[DFT-HSE06] 4H-SiC in P63mc, Ag on Si's site, 4H polytype, charge -2, spin 1/2, on the hexagonal site of Si, about C1 symmetry, nucleus: C with 4 Si at 1.87 to 1.90 Å, 6.35 Å from the atom with the most spin: smallest-magnitude principal component of the carbon-13 HFC tensor = 6.29 MHz, principal ¹³C hyperfine coupling constant of intermediate magnitude = 6.35 MHz, largest-magnitude principal component of the carbon-13 HFC tensor = 22.3 MHz, part of the ¹³C hyperfine constant a_iso due to core-electron spin polarization = -5.91 MHz
[DFT-HSE06] C in Fd-3m, Li on C's site, charge +1, spin 1, about C3v symmetry, nucleus: C with 4 C at 1.52 to 1.56 Å and 1 Li at 2.06 Å, 1.52 Å from the atom with the most spin, mean of 3 alike (remark: may be spin-contaminated): smallest-magnitude principal component of the carbon-13 HFC tensor = -4.44 MHz, principal ¹³C hyperfine coupling constant of intermediate magnitude = -8.20 MHz, largest-magnitude principal component of the carbon-13 HFC tensor = -8.81 MHz, part of the ¹³C hyperfine constant a_iso due to core-electron spin polarization = 0.12 MHz